{"formula": "P21/c Hf0.5Zr0.5O2 co-doped with 6.25% La and 3.12% Ge on the cation sublattice, charge-compensated by vacancies on 1.56% of O sites", "case": "relaxed lattice parameters and positions (zero stress), one Zr15Hf14La2GeO63 SQS, no configurational averaging", "xc": "HSE06 on r2SCAN+rVV10 geometries", "remark": "not checked against measurements", "top of the occupied states relative to that of the polar Pca2_1 phase, anion-aligned [eV]": 0.01, "ΔE_CBM vs polar Pca21 phase (anion alignment) [eV]": 0.07}
{"formula": "tetragonal P42/nmc HfO2 with La substituting 3.12% of the cation sites and F substituting 1.56% of the anion sites", "case": "relaxed lattice parameters and positions (zero stress), one Hf31LaO63F SQS, no configurational averaging", "xc": "HSE06 on r2SCAN+rVV10 geometries", "remark": "not checked against measurements", "top of the occupied states relative to that of the polar Pca2_1 phase, anion-aligned [eV]": -0.11, "ΔE_CBM vs polar Pca21 phase (anion alignment) [eV]": 0.05}
{"formula": "Ge:ZrO2 (monoclinic P21/c, 12.5% cation substitution, adjacent cation planes ⊥ polar-phase a axis filled in sequence)", "case": "supercell of Zr28Ge4O64, σ_ij = 0 for all components", "xc": "HSE06 on r2SCAN+rVV10 geometries", "remark": "not checked against measurements", "top of the occupied states relative to that of the polar Pca2_1 phase, anion-aligned [eV]": 0.07, "ΔE_CBM vs polar Pca21 phase (anion alignment) [eV]": -0.31}
{"formula": "(In, Nb):Hf0.5Zr0.5O2, antipolar orthorhombic Pbca, In/(all cations) = 12.5%, Nb/(all cations) = 12.5%", "case": "relaxed lattice parameters and positions (zero stress), one Hf12Zr12In4Nb4O64 SQS, no configurational averaging", "xc": "HSE06 on r2SCAN+rVV10 geometries", "remark": "not checked against measurements", "top of the occupied states relative to that of the polar Pca2_1 phase, anion-aligned [eV]": -0.04, "ΔE_CBM vs polar Pca21 phase (anion alignment) [eV]": -0.09}
{"formula": "monoclinic P21/c phase of ZrO2 with 6.25% uncompensated vacancies on the O sublattice", "case": "supercell of Zr32O60, σ_ij = 0 for all components", "xc": "HSE06 on r2SCAN+rVV10 geometries", "remark": "not checked against measurements", "top of the occupied states relative to that of the polar Pca2_1 phase, anion-aligned [eV]": 0.60, "ΔE_CBM vs polar Pca21 phase (anion alignment) [eV]": -0.04}
{"formula": "monoclinic (P21/c) HfO2 with Al on 12.5% of the cation sites and F on 6.25% of the anion sites", "case": "stress-free, one quasi-random Hf28Al4O60F4 cell", "xc": "HSE06 on r2SCAN+rVV10 geometries", "remark": "not checked against measurements; a more distorted form of the stress-free polar phase is lower", "top of the occupied states relative to that of the polar Pca2_1 phase, anion-aligned [eV]": 0.02, "ΔE_CBM vs polar Pca21 phase (anion alignment) [eV]": -0.21}
{"formula": "Ge:Hf0.5Zr0.5O2 in the non-polar Pbcn phase, 3.12% Ge on cation sites", "case": "relaxed lattice parameters and positions (zero stress), one Zr16Hf15GeO64 SQS, no configurational averaging", "xc": "HSE06 on r2SCAN+rVV10 geometries", "remark": "not checked against measurements", "top of the occupied states relative to that of the polar Pca2_1 phase, anion-aligned [eV]": -0.38, "ΔE_CBM vs polar Pca21 phase (anion alignment) [eV]": -0.12}
{"formula": "W-doped monoclinic HfO2 (P21/c) with 6.25% of cation sites doped and charge-compensating cation vacancies on 3.12% of cation sites", "case": "relaxed lattice parameters and positions (zero stress), one Hf29W2O64 SQS, no configurational averaging", "xc": "HSE06 on r2SCAN+rVV10 geometries", "remark": "not checked against measurements", "top of the occupied states relative to that of the polar Pca2_1 phase, anion-aligned [eV]": -0.02, "ΔE_CBM vs polar Pca21 phase (anion alignment) [eV]": -0.03}
{"formula": "P21/c monoclinic phase of HfO2 with Y dopants at 12.5% of cation sites and charge-neutralizing O vacancies at 3.12% of sites", "case": "relaxed lattice parameters and positions (zero stress), one Hf28Y4O62 SQS, no configurational averaging", "xc": "HSE06 on r2SCAN+rVV10 geometries", "remark": "not checked against measurements", "top of the occupied states relative to that of the polar Pca2_1 phase, anion-aligned [eV]": -0.01, "ΔE_CBM vs polar Pca21 phase (anion alignment) [eV]": -0.14}
{"formula": "P21/c monoclinic phase of ZrO2 with Cr dopants at 12.5% of cation sites and charge-neutralizing O vacancies at 3.12% of sites", "case": "relaxed lattice parameters and positions (zero stress), one Zr28Cr4O62 SQS, no configurational averaging", "xc": "HSE06 on r2SCAN+rVV10 geometries", "remark": "not checked against measurements", "top of the occupied states relative to that of the polar Pca2_1 phase, anion-aligned [eV]": -0.11, "ΔE_CBM vs polar Pca21 phase (anion alignment) [eV]": -0.09}
{"formula": "antipolar Pbca phase of HfO2 with 3.12% Te substitution on the cation sublattice", "case": "relaxed lattice parameters and positions (zero stress), one Hf31TeO64 SQS, no configurational averaging", "xc": "HSE06 on r2SCAN+rVV10 geometries", "remark": "not checked against measurements", "top of the occupied states relative to that of the polar Pca2_1 phase, anion-aligned [eV]": 0.06, "ΔE_CBM vs polar Pca21 phase (anion alignment) [eV]": -0.16}
{"formula": "monoclinic Al:HfO2 (space group P21/c) with 6.25% Al on the cation sublattice, 1.56% compensating vacancies on the O sublattice and sequential dopant filling of adjacent cation layers perpendicular to the polar phase's c axis", "case": "supercell of Hf30Al2O63, σ_ij = 0 for all components", "xc": "HSE06 on r2SCAN+rVV10 geometries", "remark": "not checked against measurements", "top of the occupied states relative to that of the polar Pca2_1 phase, anion-aligned [eV]": 0.07, "ΔE_CBM vs polar Pca21 phase (anion alignment) [eV]": -0.08}
{"formula": "(In, Ta):Hf0.5Zr0.5O2, antipolar orthorhombic Pbca, In/(all cations) = 3.12%, Ta/(all cations) = 3.12%", "case": "relaxed lattice parameters and positions (zero stress), one Hf15Zr15InTaO64 SQS, no configurational averaging", "xc": "HSE06 on r2SCAN+rVV10 geometries", "remark": "not checked against measurements", "top of the occupied states relative to that of the polar Pca2_1 phase, anion-aligned [eV]": -0.12, "ΔE_CBM vs polar Pca21 phase (anion alignment) [eV]": -0.11}
{"formula": "t-phase ZrO2 (P42/nmc) with 6.25% Co (cation-site basis) and 3.12% compensating O vacancies (O-site basis)", "case": "relaxed lattice parameters and positions (zero stress), one Zr30Co2O62 SQS, no configurational averaging", "xc": "HSE06 on r2SCAN+rVV10 geometries", "remark": "not checked against measurements", "top of the occupied states relative to that of the polar Pca2_1 phase, anion-aligned [eV]": 0.11, "ΔE_CBM vs polar Pca21 phase (anion alignment) [eV]": 0.52}
{"formula": "tetragonal (P42/nmc) HfO2 with In on 3.12% of the cation sites and Nb on 3.12% of the cation sites", "case": "stress-free, one quasi-random Hf30InNbO64 cell", "xc": "HSE06 on r2SCAN+rVV10 geometries", "remark": "not checked against measurements", "top of the occupied states relative to that of the polar Pca2_1 phase, anion-aligned [eV]": -0.13, "ΔE_CBM vs polar Pca21 phase (anion alignment) [eV]": 0.17}
{"formula": "Ca-doped antipolar orthorhombic Pbca ZrO2 with 3.12% Ca on the cation sites and 1.56% charge-compensating O vacancies on the O sites", "case": "relaxed lattice parameters and positions (zero stress), one Zr31CaO63 SQS, no configurational averaging", "xc": "HSE06 on r2SCAN+rVV10 geometries", "remark": "not checked against measurements", "top of the occupied states relative to that of the polar Pca2_1 phase, anion-aligned [eV]": -0.11, "ΔE_CBM vs polar Pca21 phase (anion alignment) [eV]": 0.07}
{"formula": "P21/c monoclinic phase of HfO2 with Zn dopants at 9.38% of cation sites and charge-neutralizing O vacancies at 4.69% of sites", "case": "relaxed lattice parameters and positions (zero stress), one Hf29Zn3O61 SQS, no configurational averaging", "xc": "HSE06 on r2SCAN+rVV10 geometries", "remark": "not checked against measurements", "top of the occupied states relative to that of the polar Pca2_1 phase, anion-aligned [eV]": -0.08, "ΔE_CBM vs polar Pca21 phase (anion alignment) [eV]": 0.05}
{"formula": "antipolar orthorhombic (Pbca) HfO2 with Bi on 12.5% of the cation sites and compensating vacancies on 3.12% of the O sites", "case": "stress-free, one quasi-random Hf28Bi4O62 cell", "xc": "HSE06 on r2SCAN+rVV10 geometries", "remark": "not checked against measurements", "top of the occupied states relative to that of the polar Pca2_1 phase, anion-aligned [eV]": 0.14, "ΔE_CBM vs polar Pca21 phase (anion alignment) [eV]": 0.17}
{"formula": "tetragonal polymorph of ZrO2 (P42/nmc) with 6.25% of its cation sites taken by In and 6.25% by Nb", "case": "relaxed lattice parameters and positions (zero stress), one Zr28In2Nb2O64 SQS, no configurational averaging", "xc": "HSE06 on r2SCAN+rVV10 geometries", "remark": "not checked against measurements", "top of the occupied states relative to that of the polar Pca2_1 phase, anion-aligned [eV]": -0.16, "ΔE_CBM vs polar Pca21 phase (anion alignment) [eV]": -0.02}
{"formula": "yttrium- and tantalum-codoped Hf0.5Zr0.5O2, space group Pbcn (No. 60), cation-site fractions 6.25% Y and 6.25% Ta", "case": "relaxed lattice parameters and positions (zero stress), one Hf14Zr14Y2Ta2O64 SQS, no configurational averaging", "xc": "HSE06 on r2SCAN+rVV10 geometries", "remark": "not checked against measurements", "top of the occupied states relative to that of the polar Pca2_1 phase, anion-aligned [eV]": -0.36, "ΔE_CBM vs polar Pca21 phase (anion alignment) [eV]": 0.15}
{"formula": "P21/c monoclinic phase of Hf0.5Zr0.5O2 with Ga dopants at 6.25% of cation sites and charge-neutralizing O vacancies at 1.56% of sites", "case": "relaxed lattice parameters and positions (zero stress), one Hf15Zr15Ga2O63 SQS, no configurational averaging", "xc": "HSE06 on r2SCAN+rVV10 geometries", "remark": "not checked against measurements", "top of the occupied states relative to that of the polar Pca2_1 phase, anion-aligned [eV]": 0.03, "ΔE_CBM vs polar Pca21 phase (anion alignment) [eV]": 0.23}
{"formula": "Ca:HfO2, monoclinic P21/c, with Ca on 3.12% of cation sites, compensating V_O on 1.56% and uncompensated V_O on 1.56% of O sites", "case": "relaxed lattice parameters and positions (zero stress), one Hf31CaO62 SQS, no configurational averaging", "xc": "HSE06 on r2SCAN+rVV10 geometries", "remark": "not checked against measurements", "top of the occupied states relative to that of the polar Pca2_1 phase, anion-aligned [eV]": -0.18, "ΔE_CBM vs polar Pca21 phase (anion alignment) [eV]": -0.05}
{"formula": "tetragonal (P42/nmc) HfO2 with Ti on 9.38% of the cation sites", "case": "stress-free, one quasi-random Hf29Ti3O64 cell", "xc": "HSE06 on r2SCAN+rVV10 geometries", "remark": "not checked against measurements; the tetragonal cell is distorted, and is tetragonal only on average", "top of the occupied states relative to that of the polar Pca2_1 phase, anion-aligned [eV]": -0.12, "ΔE_CBM vs polar Pca21 phase (anion alignment) [eV]": 0.41}
{"formula": "Er-doped antipolar orthorhombic Pbca ZrO2 with 18.8% Er on the cation sites and 4.69% charge-compensating O vacancies on the O sites", "case": "relaxed lattice parameters and positions (zero stress), one Zr26Er6O61 SQS, no configurational averaging", "xc": "HSE06 on r2SCAN+rVV10 geometries", "remark": "not checked against measurements; the polar phase is strongly distorted; a more distorted form of the stress-free polar phase is lower; the antipolar phase is strongly distorted; a more distorted form of the stress-free antipolar phase is lower; 4f levels left out", "top of the occupied states relative to that of the polar Pca2_1 phase, anion-aligned [eV]": -0.01, "ΔE_CBM vs polar Pca21 phase (anion alignment) [eV]": -0.01}